Calculated properties

NaBaSF [P4/nmm] by r²SCAN -> E_f -2.64 eV per atom
Pb2TeSe6 [C2/m] by DFT-LDA -> E_f -0.13 eV per atom
PdNb2S6 [C2/m] by rVV10 -> E_f -0.94 eV per atom
Sc8Zr2ZnIn [I4/mmm] by r2SCAN+SOC -> E_f -0.14 eV per atom
In2AlGaNSb3 [Pmm2] by rMS-RPBEl -> E_f 0.13 eV per atom
ZrTiAu8 [P4/m] by BEEF-vdW -> E_f -0.30 eV per atom
Hf2BiN [P63/mmc] by r2SCAN+SOC -> E_f -0.85 eV per atom
MgScPdIn [F-43m] by PET-MAD-S 1.6 (machine-learned potential) -> E_f -0.60 eV per atom
TiRuAl6 [P4/mmm] by DFT-LDA (remark: doubtful: it includes the strain energy of another functional's geometry) -> E_f -0.36 eV per atom
HfAuCl6 [P-1] by PET-OMat-S (machine-learned potential) (remark: doubtful: it includes the strain energy of another functional's geometry) -> E_f -1.35 eV per atom
YAlWO6 [P312] by LAK (remark: doubtful: it includes the strain energy of another functional's geometry) -> E_f -3.15 eV per atom
AuBiTe2 [R-3m] by TPSS -> E_f -0.05 eV per atom
ZrNbGa2Sb2 [P4mm] by r²SCAN -> E_f -0.40 eV per atom
CdSn3O4 [Pmm2] by rVV10 -> E_f -1.29 eV per atom
VTe2 [P-6m2] by rVV10 -> E_f -0.22 eV per atom
Ti5CuAl4 [P4/mmm] by PET-OMat-S (machine-learned potential) -> E_f -0.35 eV per atom
Ba2CdBi2 [Cmc21] by WC -> E_f -0.79 eV per atom
LaYIn2O6 [Pmn21] by r²SCAN -> E_f -2.81 eV per atom
CaLaRu2Sn2 [P4mm] by rev-vdW-DF2 -> E_f -0.34 eV per atom
NaIn3P2Te2 [P-4m2] by GAM -> E_f -0.24 eV per atom
YSi2TaO8 [I-4m2] by GGA-PBEsol -> E_f -3.04 eV per atom
BaSeBr [Immm] by PET-OMAD-S+D3(BJ) (machine-learned potential) -> E_f -1.93 eV per atom
KLu2NbO6 [C2/m] by r²SCAN -> E_f -3.27 eV per atom
CuAu2AgIn [P3m1] by BEEF-vdW -> E_f 0.00 eV per atom